substitutional Ni on Si sites at the (112)[1-10] symmetric tilt grain boundary of C11b-WSi<sub>2</sub>, on the most open Si site of the GB, 1 solute/0.82 nm² by r2SCAN meta-GGA (remark: not checked against measurements) => segregation energy from a substitutional site in bulk WSi2 (negative if bound) -0.38 eV
Ti substituting for W at the coincidence interface of tetragonal WSi2(110) with Ti-terminated TiN(111), substitutional solute on the W sublattice at 3.4 Å from the interfacial plane, 0.71 nm² per solute, 4:9 supercell matching, rotation 0.2°, in-plane strain in TiN of 1.2% and 0.4% by r2SCAN meta-GGA (remark: not checked against measurements; an idealized interface, with no sites tried inside the TiN) => segregation energy from a substitutional site in bulk WSi2 (negative if bound) 0.03 eV